A neutral Nb-on-Sc antisite in Sc2NbB6 (P6/mmm) (27-atom cell) was studied in MN15-L, where its density of states within about 0.4 eV of the Fermi energy equals 0.109 states/eV per atom. Hf4IrAuSi4 (P4/m) was studied in LDA, where its density of states within about 0.4 eV of the Fermi energy equals 0.416 states/eV per atom. Within HSE06, the point defect Sr_Y (next to 1 Ni and 6 Pt) in Y3Pt2Ni (P21/m) (1 out of 12) is found to have a density of states within about 0.4 eV of the Fermi energy of 0.505 states/eV per atom. Within r2SCAN, the point defect V_Lu⁰ (site 1 of 3) in Lu5Sn3O (Fmmm) (supercell size: 36 atoms) is found to have a density of states within about 0.4 eV of the Fermi energy of 0.424 states/eV per atom. Within PBEsol, the point defect Cl_Te in kotulskite (PdTe) (P63/mmc) (1 out of 16) is found to have a density of states within about 0.4 eV of the Fermi energy of 0.524 states/eV per atom. The point defect Li_Cu in Y2CuTe (P21/m) (1 out of 8) was studied in r2SCAN, where its density of states within about 0.4 eV of the Fermi energy equals 0.641 states/eV per atom. WIr2Rh (Amm2) was studied in vdW-DF-C09, where its density of states within about 0.4 eV of the Fermi energy equals 0.625 states/eV per atom. A neutral Ir vacancy in IrCo2Ni (I-4m2) (32-atom cell) was studied in r2SCAN, where its density of states within about 0.4 eV of the Fermi energy equals 0.830 states/eV per atom, its degree of spin polarisation around EF equals -51.94 %, its net spin magnetic moment per cell equals 43.88 Bohr magnetons and its largest on-site spin moment equals 2.138 Bohr magnetons. Within PBEsol, Ta4V4FeCo3 (P422) is found to have a density of states within about 0.4 eV of the Fermi energy of 1.160 states/eV per atom and a formation energy referenced to the P4/nbm phases of TaVCo and TaVFe of -0.652 meV/atom. Within MS0, the point defect V_Co⁰ in Ti5Co (P63/mmc) (supercell size: 36 atoms) (remark: doubtful: the average over energy may be far from the value at the Fermi level itself, and can even change the other way) is found to have a density of states within about 0.4 eV of the Fermi energy of 1.198 states/eV per atom. Within SOGGA, Ga6NSb3As2 (Pm) is found to have a density of states within about 0.4 eV of the Fermi energy of 0.160 states/eV per atom. Within r2SCAN+rVV10, Sr2TiPd3As4 (P-4m2) is found to have a density of states within about 0.4 eV of the Fermi energy of 0.438 states/eV per atom. Within r2SCAN, the point defect V_Mo⁰ (site 1 of 2) in Ta3Mo2 (P4/mmm) (supercell size: 40 atoms) is found to have a density of states within about 0.4 eV of the Fermi energy of 0.898 states/eV per atom. Within HSE06, the point defect V_Cu⁰ in Pd2CuSn (P4/mmm) (supercell size: 32 atoms) is found to have a density of states within about 0.4 eV of the Fermi energy of 0.278 states/eV per atom. Within r2SCAN, the point defect Cu_Ni⁰ in NiCuAl3 (P3m1) (supercell size: 30 atoms) is found to have a density of states within about 0.4 eV of the Fermi energy of 0.200 states/eV per atom. Within HSE06, Co4Pt3Pd (P4/mmm) (remark: doubtful: the cell isn't fully relaxed) is found to have a density of states within about 0.4 eV of the Fermi energy of 0.461 states/eV per atom, a degree of spin polarisation around EF of -58.15 % and a largest on-site spin moment of 2.452 Bohr magnetons. Within SG4, Y2RuNi3Ga4 (P-4m2) is found to have a density of states within about 0.4 eV of the Fermi energy of 0.597 states/eV per atom. Within HSE06, the point defect Li_Nb⁰ in LiBa3Nb2O9 (P-3m1) (supercell size: 30 atoms) is found to have a density of states within about 0.4 eV of the Fermi energy of 0.568 states/eV per atom. Within rev-vdW-DF2, Hf4TaNb2C7 (Cm) is found to have a density of states within about 0.4 eV of the Fermi energy of 0.266 states/eV per atom and a formation energy referenced to the C2/m phases of Hf4Nb3C7 and Hf4Ta3C7 of -0.860 meV/atom. Within r2SCAN, LiIrF6 (R-3) is found to have a density of states within about 0.4 eV of the Fermi energy of 0.423 states/eV per atom, a degree of spin polarisation around EF of -99.67 % and a largest on-site spin moment of 1.040 Bohr magnetons. The point defect Te_S (next to 2 La and 4 Y) in La3Y5S8 (R-3m) (1 out of 16) was studied in HSE06, where its density of states within about 0.4 eV of the Fermi energy equals 0.372 states/eV per atom. The point defect Ag_Mg in MgRh2In (Fm-3m) (x_Ag = 12.5%) was studied in BLYP, where its density of states within about 0.4 eV of the Fermi energy equals 0.417 states/eV per atom. Within r2SCAN+SOC, the point defect Hf_V in V4Cr3Ir (P4/mmm) (1 out of 16) is found to have a density of states within about 0.4 eV of the Fermi energy of 0.593 states/eV per atom. The point defect V_Pt⁰ in YRhPt2 (P4/mmm) (supercell size: 32 atoms) was studied in r2SCAN, where its density of states within about 0.4 eV of the Fermi energy equals 0.820 states/eV per atom.